Calculated properties

[r2SCAN meta-GGA] Sr3Ag7Ga2 (R-3m): ρλ product along the least favorable axis = 21.1 ×10⁻¹⁶ Ω m²
[r2SCAN meta-GGA] MgNiSb (Pnma): ρλ product along the least favorable axis = 17.6 ×10⁻¹⁶ Ω m²
[r2SCAN meta-GGA] Nb14MoRh (P4/mmm): ρλ product along the least favorable axis = 6.85 ×10⁻¹⁶ Ω m²
[r2SCAN meta-GGA] BaCa3Au2 (C2/m): ρλ product along the least favorable axis = 33.3 ×10⁻¹⁶ Ω m²
[r2SCAN meta-GGA] CrMnFeAl (R3m): ρλ product along the least favorable axis = 99.3 ×10⁻¹⁶ Ω m²
[r2SCAN meta-GGA] Rh6Ga5Ge (Cmmm): ρλ product along the least favorable axis = 17.1 ×10⁻¹⁶ Ω m²
[r2SCAN meta-GGA] Ni4GeSi3 (Pm): ρλ product along the least favorable axis = 14.9 ×10⁻¹⁶ Ω m²
[r2SCAN meta-GGA] BaPtIn5 (P4/mmm): ρλ product along the least favorable axis = 22.5 ×10⁻¹⁶ Ω m²